First-principles data

Calculations on the Zr–Al complex (Zr(Sc)–Al(Sc)) in cubic scandium oxide (ground-state configuration in each charge state) with HSE06 hybrid DFT (remark: the supercell may bias an open shell's anisotropy; not checked against measurements) yield a transition level above the valence band top at a hydrostatic volume change of -1.5% (0/-1) of 5.202 eV, a transition level above the valence band top at a hydrostatic volume change of +1.5% (0/-1) of 5.104 eV, a transition level above the valence band top at -2% biaxial strain in the (001) plane in the most favourable orientation (0/-1) of 5.157 eV, a transition level above the valence band top at +2% biaxial strain in the (001) plane in the most favourable orientation (0/-1) of 4.992 eV, a transition level above the valence band top at -1% strain under uniaxial stress along [110] in the most favourable orientation (0/-1) of 5.142 eV and a transition level above the valence band top at +1% strain under uniaxial stress along [110] in the most favourable orientation (0/-1) of 5.106 eV.

Calculations on the vacancy–Y complex (Vac(O)–Y(Al)) in alpha-alumina (space group R3̄c) (ground-state configuration in each charge state) with HSE06 hybrid DFT (remark: the supercell may bias an open shell's anisotropy; not checked against measurements) yield a transition level above the valence band top at a hydrostatic volume change of -1.5% (+1/0) of 4.296 eV, a transition level above the valence band top at a hydrostatic volume change of +1.5% (+1/0) of 4.301 eV, a transition level above the valence band top at -2% biaxial strain in the (001) plane (+1/0) of 4.265 eV, a transition level above the valence band top at +2% biaxial strain in the (001) plane (+1/0) of 4.148 eV, a transition level above the valence band top at -1% strain under uniaxial stress along [100] in the most favourable orientation (+1/0) of 4.305 eV and a transition level above the valence band top at +1% strain under uniaxial stress along [100] in the most favourable orientation (+1/0) of 4.281 eV.